Computed values

When TiMo5PtAl [Pmm2] is calculated with hybrid DFT (HSE06), the bulk modulus is 248 GPa.
When YHBrI [P63mc] is calculated with rVV10, the bulk modulus is 30 GPa.
We ran DFT-PBEsol on GeSc2Te4 [I-4] and found that its bulk modulus is 20 GPa.
We ran PET-OMAD-S (machine-learned potential) on LaZrNbN3 [P21/m] and found that its bulk modulus is 195 GPa.
When Ta2WMn [Fm-3m] is calculated with GAM, the bulk modulus is 240 GPa.
When B4PAs2Sb [Cm] is calculated with DFT-PBEsol, the bulk modulus is 136 GPa.
We ran DFT (r2SCAN) on ordered Ba0.75Sr0.25O [Cmmm] and found that its bulk modulus is 79 GPa.
When In2Al4P3Sb3 [P3m1] is calculated with DFT (LDA), the bulk modulus is 61 GPa.
When SrCaWO5 [P1] is calculated with MACE-MPA-0 (machine-learned potential), the bulk modulus is 63 GPa.
When TaSn2Se6 [C2/m] is calculated with rVV10, the bulk modulus is 33 GPa.
When ordered Cd0.25Zn0.75S0.75Se0.25 [Cm] is calculated with PET-OMat-S (machine-learned potential), the bulk modulus is 60 GPa.
When MgHf2C [R-3m] is calculated with DFT-PBEsol, the bulk modulus is 101 GPa.
We ran DFT-PBEsol on Pt2GaSi [P21/m] and found that its bulk modulus is 178 GPa.
We ran SevenNet-l3i5 (machine-learned potential) on SrIr2In2 [I4/mmm] and found that its bulk modulus is 87 GPa.
When HfCo6Zn5 [Cmmm] is calculated with DFT-PBEsol, the bulk modulus is 186 GPa.
When CoPt4 [I4/m] is calculated with DFT-PBEsol, the bulk modulus is 270 GPa.